| formula | space group | method | bulk modulus [GPa] |
|---|---|---|---|
| Na$_{3}$Zn$_{4}$InF$_{12}$ | #6 | r²SCAN+rVV10 | 78 |
| CaV$_{3}$Sb$_{4}$ | #69 | DFT (r2SCAN) | 56 |
| Na$_{4}$PtHf$_{4}$N$_{6}$ | #10 | DFT (r2SCAN) | 98 |
| SrCN$_{2}$ | #58 | DFT (r2SCAN) | 60 |
| Ca$_{8}$MgCd$_{3}$As$_{4}$Te$_{6}$ | #164 | r²SCAN+rVV10 | 48 |
| Mg$_{2}$Ti$_{3}$Pd$_{23}$ | #166 | DFT (r2SCAN) | 175 |
| anti-Ruddlesden-Popper Sr4Sb2O | I4/mmm | DFT (r2SCAN) | 45 |
| Cu$_{2}$NiAl | #123 | DFT (r2SCAN) | 169 |
| Na$_{6}$BaHf$_{2}$Ti$_{6}$O$_{20}$ | #148 | r²SCAN+U | 82 |
| Co$_{15}$Ge$_{2}$Si$_{3}$ | #123 | DFT (r2SCAN) | 204 |
| Co$_{2}$Sn$_{3}$ | #15 | DFT (r2SCAN) | 91 |
| Ni$_{2}$RuSi$_{6}$ | #164 | DFT (r2SCAN) | 165 |